Computed values

As measured, unstrained ZrN (phase not stated) has a density of 7.09 g/cm³ (cubic). Within DFT (PBEsol), ZrN (space group P63/mmc) (+1.5% (0001) biaxial strain) is found to have a lattice constant a of 3.213 Å, a lattice constant c of 5.406 Å, a density of 7.234 g/cm³, a mean distance to the nearest neighbour of 2.295 Å, a shortest distance from Zr to its first shell of neighbours of 2.295 Å and a longest distance from Zr to its first shell of neighbours of 2.295 Å.

HfGeSi2O8 (space group P1) was studied in MACE-MPA-0 (machine-learned potential), where its transverse speed of sound in a polycrystal equals 4.174 km/s and its elastic Debye temperature equals 638.3 K.

anti-K2NiF4-type Sr4Sb2O (shear strain of +6.75% between the [100] and [001] directions) was studied in HSE06@PBE, where its computed band gap equals 1.49 eV.

Within DFT-LDA, HfTiSiGe (space group Pm) (remark: doubtful: it includes the strain energy of another functional's geometry) is found to have a formation energy of -0.55 eV per atom.

WReSe4 (space group P-6m2) (pressure: 1 GPa) was studied in rSCAN (remark: doubtful: a missing or small moment may come from starting with too little spin, or none), where its density of states within about 0.2 eV of the Fermi level equals 0.638 states/eV per atom.

tetragonal WSi2 (space group I4/mmm) was studied in DFT (PBE), where its lowest optical phonon at the zone centre (negative if imaginary) equals 256.9 cm⁻¹.

AgSb2Au (space group Cmmm) (at 3 GPa) was studied in DFT-LDA, where its lattice constant a equals 3.054 Å, its lattice constant b equals 5.535 Å, its lattice constant c equals 9.854 Å, its density equals 10.93 g/cm³, its mean distance to the nearest neighbour equals 2.893 Å and its shortest distance from Sb to its first shell of neighbours equals 2.888 Å.

Within CHGNet 0.3.0 (machine-learned potential), TbH2 (space group Fm-3m) (-2.25% biaxial strain in the (111) plane) (remark: not the ground state) is found to have an energy relative to the unstrained cell of 5.118 meV/atom and a mean in-plane stress, positive in tension of -3.339 GPa.